## rock-salt InTe, (0 0 1) surface, 15.7 Å thin film
rVV10 results
surface energy: 0.38 J/m2

## MoWC [#156], (11-20) surface, 4.5 Å thin film
vdW-DF results
remark: doubtful: it includes the strain energy of another functional's geometry
surface energy: 3.00 J/m2

## SnTiO<sub>4</sub> [#65], (0 1 0) surface, 10.0 Å thin film
rigid-ion Morse (force field) results
surface energy: 1.85 J/m2

## InGa2PSb2 [Imm2], (010) surface, 8.6 Å film
DFT (PBEsol) results
surface energy: 0.58 J/m2